We ran r²SCAN on a neutral Si-site vacancy in ordered Ge1.5Si1.5N4 (P-6, hexagonal) (vs. pure elements, 28 atoms/cell) and found that its formation energy is 11.97 eV.
We ran GGA-PBE on a neutral Ge-site vacancy (site 6 of 6) in CGe3 (P3m1, trigonal) (C-rich environment, 32 atoms per supercell) and found that its formation energy is 0.52 eV.
We ran MACE-MPA-0 (machine-learned potential) on a neutral Hf-site vacancy in HfO8SiZr2 (Cmmm, orthorhombic) (vs. pure elements, 48 atoms/cell) and found that its formation energy is 14.19 eV.
When a neutral Nb-on-Li antisite defect (site 1 of 2) in Li2NbO6Ta (R3, rhombohedral) (vs. pure elements, 40 atoms/cell) is calculated with PET-OMat-S+D3(BJ) (machine-learned potential), the formation energy is 2.67 eV.
When Te (P3121) is measured, the vacancy formation energy is 0.8 eV (single crystal, approximate, from quenched-in acceptor concentration attributed to vacancies, quenching). When a neutral Te vacancy in trigonal Te (P3121) (27-atom cell, from the pure elements) is calculated with GGA-PBEsol (remark: doubtful), the formation energy is 0.71 eV.
We ran r²SCAN+SOC on a neutral Si-site vacancy (next to 3 Mo, 5 Si and 2 W) in MoSi6W2 (Fmmm, orthorhombic) (vs. pure elements, 27 atoms/cell) (remark: doubtful: it includes the strain energy of another functional's geometry) and found that its formation energy is 2.80 eV.
When a neutral W-site vacancy in beta-Si2W (Si-rich environment, 27 atoms per supercell) is calculated with GGA-PBE, the formation energy is 1.09 eV.
When a neutral Pb self-interstitial in Fe2O6PbTi (R3, rhombohedral) (vs. pure elements, 40 atoms/cell) is calculated with GGA-PBEsol (remark: doubtful), the formation energy is 3.23 eV.